DFT results

Crystal  Space group  Method  Result
ordered In0.8Al0.2P  Imm2, #44  r2SCAN meta-GGA  atomic volume 25 A^3/atom
Ta3Rh5 intermetallic  Amm2, #38  PET-MAD-S 1.6 (machine-learned potential)  G_H 74.61 GPa; Young's modulus (Voigt–Reuss–Hill average) 200.3 GPa; Poisson's ratio from the Hill-averaged bulk and shear moduli 0.343; polycrystalline longitudinal sound velocity 4.631 km/s; aggregate shear-wave velocity V_S 2.267 km/s; θ_D^el 306.6 K